First-principles data

## orthorhombic Mg$_6$Pb$_2$Si (Immm, orthorhombic), (001) surface plane
DFT-r2SCAN results
γ$_{surf}$: 0.6 J/m²

## tetragonal Ti$_3$Sn$_2$ (P4/mbm, tetragonal), (211) surface plane
DFT-r2SCAN results
γ$_{surf}$: 1.2 J/m²

## monoclinic Tl$_2$ZrTe$_3$ (P2$_1$/m, monoclinic), (001) surface plane
r2SCAN+rVV10 results
γ$_{surf}$: 0.2 J/m²

## tetragonal Y$_2$Ru (I4/mcm, tetragonal), (100) surface plane
DFT-r2SCAN results
γ$_{surf}$: 0.9 J/m²

## GdNi2Sn2 (P4/nmm), (103) surface
DFT-r2SCAN results
γ$_{surf}$: 1.2 J/m²

## tetragonal LiAlS$_2$ (I$\bar{4}$2d, tetragonal), (101) surface plane
DFT-r2SCAN results
γ$_{surf}$: 0.7 J/m²

## orthorhombic Nb$_3$Be$_2$B$_4$ (Cmmm, orthorhombic), (061) surface plane
DFT-r2SCAN results
γ$_{surf}$: 2.8 J/m²

## AgZnGaSe3 (Cm), (001) surface
r2SCAN+rVV10 results
γ$_{surf}$: 0.6 J/m²

## tetragonal Mo$_2$Si (I4/mcm, tetragonal), (103) surface plane
DFT-r2SCAN results
γ$_{surf}$: 2.8 J/m²

## Lu8Y7SbO24 (P-3m1), (11-20) surface
DFT-r2SCAN results
γ$_{surf}$: 1.2 J/m²

## triclinic HfZr$_4$C$_4$ (P$\bar{1}$, triclinic), (1$\bar{3}$1) surface plane
DFT-r2SCAN results
γ$_{surf}$: 1.9 J/m²

## CoFe$_{4}$Sm (11$\bar{2}$1) (P$\bar{6}$m2)
DFT-r2SCAN results
γ$_{surf}$: 1.9 J/m²

## rhombohedral PbSnTe$_2$ (R$\bar{3}$m, rhombohedral), (21$\bar{3}$4) surface plane
DFT-r2SCAN results
γ$_{surf}$: 0.2 J/m²

## CuAl2-type Zr$_2$Ni, (101) surface plane, spin-unpolarized
r2SCAN+rVV10 results
γ$_{surf}$: 2.1 J/m²

## orthorhombic SrSnO$_3$ (Pnma, orthorhombic), (121) surface plane
DFT-PBEsol results
γ$_{surf}$: 1.3 J/m²

## orthorhombic IrGe (Pnma, orthorhombic), (101) surface plane
DFT-PBEsol results
γ$_{surf}$: 1.8 J/m²

## Li2Sn2S3 (C2/c), (010) surface
r2SCAN+rVV10 results
γ$_{surf}$: 0.4 J/m²

## orthorhombic HfZr$_2$C$_2$ (Fddd, orthorhombic), (001) surface plane
DFT-r2SCAN results
γ$_{surf}$: 2.4 J/m²

## Na2BaSnS4 (I-42m), (100) surface
DFT-r2SCAN results
γ$_{surf}$: 0.4 J/m²

## monoclinic CaLaMgTaO$_6$ (Pc, monoclinic), (101) surface plane
DFT-r2SCAN results
γ$_{surf}$: 1.5 J/m²

## cubic V$_6$IrSi (Pm$\bar{3}$, cubic), (210) surface plane
DFT-r2SCAN results
γ$_{surf}$: 2.8 J/m²

## monoclinic Ag$_2$InAlTe$_2$Se$_2$ (C2, monoclinic), (001) surface plane
r2SCAN+rVV10 results
γ$_{surf}$: 0.5 J/m²

## orthorhombic Ti$_4$InN (Cmcm, orthorhombic), (150) surface plane
DFT-r2SCAN results
γ$_{surf}$: 1.9 J/m²

## monoclinic Ti$_3$Ta$_2$C$_4$ (C2/m, monoclinic), (20$\bar{3}$) surface plane
DFT-r2SCAN results
γ$_{surf}$: 2.2 J/m²